DFT results

COZr$_{2}$ [C2/c, #15]
functional: isotropic Eliashberg theory in r2SCAN
superconducting temperature by isotropic Eliashberg theory in r2SCAN: 2.6 K